Calculated properties

r2SCAN gives antipolar orthorhombic (Pbca) ZrO2 with Ga on 3.12% of the cation sites and V on 3.12% of the cation sites (stress-free, one quasi-random Zr30GaVO64 cell) (remark: not checked against measurements) a shortest lattice parameter of the pseudocubic cell of 5.031 Å, an intermediate axis length of the pseudocubic unit cell of 5.085 Å and a largest of the three pseudocubic cell lengths of 5.246 Å.

LDA predicts that antipolar orthorhombic Pbca HfO2 with a silver cation fraction of 6.25% and a compensating oxygen-vacancy concentration of 4.69% of O sites (relaxed lattice parameters and positions (zero stress), one Hf30Ag2O61 SQS, no configurational averaging) (remark: not checked against measurements) has a shortest lattice parameter of the pseudocubic cell of 4.937 Å, an intermediate axis length of the pseudocubic unit cell of 5.045 Å and a largest of the three pseudocubic cell lengths of 5.173 Å.

LDA predicts that tetragonal (P42/nmc) Hf0.5Zr0.5O2 with Sn on 6.25% of the cation sites (clamped to the polar phase's (111) plane at +2% biaxial strain, in its own lowest orientation, one quasi-random Hf15Zr15Sn2O64 cell) (remark: not checked against measurements; the tetragonal cell is distorted, and is tetragonal only on average) has a shortest lattice parameter of the pseudocubic cell of 5.048 Å, an intermediate axis length of the pseudocubic unit cell of 5.056 Å and a largest of the three pseudocubic cell lengths of 5.173 Å.

LDA gives Ho-substituted m-phase HfO2 (P21/c) with a Ho cation fraction of 12.5% and a compensating O-vacancy fraction of 3.12% (relaxed lattice parameters and positions (zero stress), one Hf28Ho4O62 SQS, no configurational averaging) (remark: not checked against measurements) a shortest lattice parameter of the pseudocubic cell of 5.098 Å, an intermediate axis length of the pseudocubic unit cell of 5.154 Å and a largest of the three pseudocubic cell lengths of 5.249 Å.